Calculations on the reaction CH3CO* → CH2CO* + H* on Ru(10-15) with optB88-vdW//rev-vdW-DF2 (remark: the same calculation in rev-vdW-DF2 missed its lab check) yield an energy barrier for the surface reaction from the adsorbed initial state of 0.50 eV.